Computed values

We ran RPBE on r²SCAN geometries on dissolved Ti in trigonal W$_{2}$C [P$\bar{3}$1m] (rich limits from the elemental reference phases or the onset of spontaneous vacancy formation, neglecting secondary compound phases) (remark: the same calculation in r2SCAN missed its lab check) and found that its equilibrium activation energy for diffusion by the W vacancy mechanism, relative to its most stable site (W-rich limit) is 4.37 eV and its C-rich equilibrium activation enthalpy of diffusion via V_W, with its most stable site as the zero of energy is 4.32 eV. We ran optB86b-vdW on r²SCAN geometries on dissolved Mo in hexagonal WC [P$\bar{6}$m2] (rich limits from the elemental reference phases or the onset of spontaneous vacancy formation, neglecting secondary compound phases) (remark: the same calculation in r2SCAN missed its lab check) and found that its equilibrium activation energy for diffusion by the W vacancy mechanism, relative to its most stable site (W-rich limit) is 10.45 eV and its C-rich equilibrium activation enthalpy of diffusion via V_W, with its most stable site as the zero of energy is 9.95 eV. When dissolved Ta in tetragonal WSi$_{2}$ [I4/mmm] (rich limits from the elemental reference phases or the onset of spontaneous vacancy formation, neglecting secondary compound phases) is calculated with PBEsol on r²SCAN geometries (remark: the same calculation in r2SCAN missed its lab check; may not be converged with the cell's size; this route is in doubt), the equilibrium activation energy for diffusion by the W vacancy mechanism, relative to its most stable site (W-rich limit) is 10.09 eV and the Si-rich equilibrium activation enthalpy of diffusion via V_W, with its most stable site as the zero of energy is 8.75 eV.